compound  symmetry  case  theory  result  measured
AsBO$_3$  R3, rhombohedral  -  DFT-HSE06  calculated energy band gap 5.43 eV  -
CsGe$_2$Si$_2$Te$_4$Ti$_4$  C222, orthorhombic  -  DFT-r2SCAN  D$_{calc}$ 5.22 g cm⁻³; decomposition energy ΔE$_d$ (compound minus competing phases) 32 meV/atom; cohesive energy 4.26 eV per atom; Fermi-level density of states 0.34 per eV per atom  -
BaLu$_2$MnO$_5$  Pnma, orthorhombic  -  r2SCAN+U  G-modulus 69 GPa; elastic modulus 178 GPa  -
GeSiTe$_3$  R$\bar{3}$, rhombohedral  temperature: 600, bands: hse06, carriers: electrons, doping: 19  r2SCAN's bands fitted to HSE06's (with spin-orbit coupling)  bandgap of the input band structure (HSE06 with SOC) 1.51 eV  -
NiCu4Al5  C2/m  -  phonons alone in r2SCAN, at 300 K  electron MFP at room temperature from r²SCAN 22.1 nm  -
BiHfLuPt$_2$Sn  P$\bar{4}$m2, tetragonal  -  DFT-r2SCAN  D$_{calc}$ 13.07 g cm⁻³; decomposition energy ΔE$_d$ (compound minus competing phases) 21 meV/atom; cohesive energy 5.67 eV per atom  -
GeNiTa (1 0 1)  Pnma, orthorhombic  no spin  DFT-r2SCAN  electron work function 4.70 eV  -
BO$_4$V  I$\bar{4}$, tetragonal  -  r2SCAN+U  formation energy -2.42 eV per atom  -
Cs$_4$O$_7$Rb$_2$Ti$_2$ (1 0 1)  P2$_1$/c, monoclinic  -  DFT-r2SCAN  ionization energy 3.08 eV  -
Cd$_2$SSe$_3$ (0 0 1)  Cm, monoclinic  -  r2SCAN+rVV10  surface formation energy 0.27 J/m^2  -
K2BaBeI4Br2  Cmc21  -  DFT-r2SCAN  total magnetic moment per atom 0.00 μB/atom  -
B$_2$ReTa$_4$W$_2$  Cmmm, orthorhombic  -  DFT-r2SCAN  calculated energy band gap 0.00 eV  -
Sc2Si2O7  P21/c  -  DFT-r2SCAN  formation energy -3.44 eV per atom  -
N$_3$Zr$_4$  P4/mmm, tetragonal  -  DFT-PBEsol  D$_{calc}$ 7.16 g cm⁻³; decomposition energy ΔE$_d$ (compound minus competing phases) 54 meV/atom; Fermi-level density of states 0.65 per eV per atom  -
BiSnTe3  R-3  -  r2SCAN+rVV10  incompressibility 24 GPa  -
C$_6$LiSi$_6$  P3m1, trigonal  -  DFT-r2SCAN  total magnetic moment per atom 0.00 μB/atom  -
Li$_3$Nd$_2$Se$_2$Te$_{12}$  P$\bar{4}$m2, tetragonal  -  vdW-DF3-opt2  formation energy -0.67 eV per atom  -
Hg$_3$IrO$_6$  R$\bar{3}$, rhombohedral  -  DFT-HSE06  calculated energy band gap 1.09 eV  -
zincblende zinc sulfide  F$\bar{4}$3m, cubic  temperature: 300, mass of: S, mass: 30.1  Boltzmann equation in r2SCAN, with S's mass set to 30.1  coherence fraction κ$_C$/(κ$_P$ + κ$_C$) at room temperature from r2SCAN BTE calculations with one element's mass modified 1.02 %; four-phonon scattering fraction for heat-carrying modes at room temperature from the Boltzmann transport equation with r2SCAN and an altered atomic mass for one element 17.7 %; phonon mean free path at 50% cumulative lattice thermal conductivity at room temperature (BTE, r2SCAN, one element's mass changed) 279.1 nm; lattice thermal conductivity along the a axis at room temperature from the Boltzmann transport equation in r2SCAN with the atomic mass of one element changed 35.66 W/m-K; κ$_L$ along b at room temperature (r2SCAN, phonon BTE, modified mass for one element) 35.66 W/m-K; phonon thermal conductivity in the c direction at room temperature from the BTE with r2SCAN force constants and one element assigned a different mass 35.66 W/m-K  -
monoclinic GaAlO3  C2/m  -  DFT-HSE06  ε$_{inf}$ 3.24; wavenumber of the lowest optical phonon at the Γ point 122 cm^-1; ω$_{max}$(Γ) with LO–TO splitting 857 cm^-1  -
Tl2Ge2O5  Pbcn  -  DFT-HSE06  volume per atom 19.0 Å³/atom  -
B$_2$MoTa  Amm2, orthorhombic  spin-orbit: if heavy  the Boltzmann equation for a metal (on r2SCAN's electron-phonon coupling, with PBEsol's spin-orbit correction)  ρ$_{ph}$(300 K) from r2SCAN with any SOC correction 15.64 μΩ cm; ρ$_{ph}$(300 K) along the best-conducting direction (r2SCAN, SOC-corrected where applicable) 13.22 μΩ cm; resistivity anisotropy ρ$_{max}$/ρ$_{min}$ (r2SCAN, with any spin-orbit correction) 1.63; electron mean free path λ at room temperature (r2SCAN, with any SOC correction) 6.8 nm; τ$_{Drude}$ (300 K, r2SCAN, SOC-corrected where applicable) 9.0 fs; line resistivity at 8 nm linewidth and 300 K (square cross-section, r2SCAN with any spin-orbit coupling correction) 22.9 μΩ cm  -
AsNbO$_4$  Pna2$_1$, orthorhombic  -  DFT-r2SCAN  total magnetic moment per atom 0.00 μB/atom  -
Pb2OF2  P42/nmc  -  DFT-HSE06  total magnetic moment per atom 0.00 μB/atom  -
Cu$_2$O$_8$Ti$_3$  C2/m, monoclinic  -  Boltzmann equation in r2SCAN+U  proportion of κ$_{lat}$ due to intermode phonon tunnelling at room temperature (Boltzmann transport, r²SCAN+U) 18.85 %; average frequency-normalised phonon broadening at room temperature from r2SCAN+U Boltzmann transport calculations 5.34 %  -
Be$_2$GeO$_4$ (1 0 0)  P2$_1$/c, monoclinic  -  DFT-r2SCAN  surface formation energy 0.66 J/m^2  -
B$_3$BaF$_2$N$_3$  P321, trigonal  -  r2SCAN+rVV10  formation energy -2.27 eV per atom  -
CuLiTe  F$\bar{4}$3m, cubic  -  DFT-r2SCAN  D$_{calc}$ 5.48 g cm⁻³; decomposition energy ΔE$_d$ (compound minus competing phases) 77 meV/atom; cohesive energy 3.14 eV per atom  -
wurtzite BeO  P63mc  temperature: 300, grain: 20  DFT-r2SCAN  lattice thermal conductivity κ$_L$ in the c direction at room temperature from the phonon BTE with the r2SCAN functional 376.24 W/m-K  thermal conductivity 250 W/(m K) (wurtzite, ceramic)
PbS$_3$  P2$_1$/m, monoclinic  -  DFT-HSE06  calculated minimum direct band gap 0.53 eV  -
In$_6$O$_{12}$Te  R$\bar{3}$, rhombohedral  temperature: 900, bands: hse06, carriers: electrons, doping: 19  strained cells' levels (r2SCAN, without spin-orbit coupling)  deformation potential constant E$_1$ for electrons 7.2 eV  -
Bi2CuI7  P1  (001) surface  r2SCAN+rVV10  surface formation energy 0.15 J/m^2  -